When ordered Rb₂AgAsSe₀.₅S₃.₅ [P1] (close pair) is calculated with DFT (r2SCAN), the E_int of the pair (< 0 for attraction) is -0.012 eV.